Calculated properties

Formula & Symmetry & Case & Functional & Remark & Total spin population on the As atoms [electrons] & Total spin population on the Ga atoms [electrons] & Total spin population on the O atoms [electrons] & Total spin population on the Se atoms [electrons] \\
\hline
zinc-blende GaAs & F-43m & substitutional Se on the As site paired with substitutional O on the As site, q = +1, S = 1/2, approximate Cs symmetry & r2SCAN on HSE06 geometries & this charge is never the stable one & 0.30 & 0.56 & 0.09 & 0.05 \\